Calculated properties

According to HSE06@PBE, cubic CsPbF3 (No. 221) (ε_[111] = -0.5%, uniaxial) has a theoretical lowest direct bandgap of 3.284 eV.
In the lab, CdS (F-43m) shows a band gap of 2.42 eV (sphalerite, 298 K). According to GW (G₀W₀@LDA), zinc-blende CdS (No. 216) has a theoretical lowest direct bandgap of 2.013 eV.
According to LDA, Sc2InGa2N5 (No. 160) has a theoretical lowest direct bandgap of 2.099 eV.
According to LAK, GeSi2N4 (I-42d) has a theoretical lowest direct bandgap of 4.056 eV.